Computed values

## silanol-terminated SiO2(101) in the α-cristobalite structure, α_OH = 4.9 OH/nm² (single silanols only), reaction O-Ge(OMe)3* + Sb(SiMe3)3 → O-Ge(OMe)2(Sb(SiMe3)2)* + SiMe3(OMe) (ligand swap with a co-reactant; following O-H* + Ge(OMe)4 → O-Ge(OMe)3* + MeOH; the grafted Ge is bonded to one O of the surface), A = 1.63 nm² per surface cell
r²SCAN+rVV10 results
formed Ge-Sb bond length in the final state (FS): 2.59 angstrom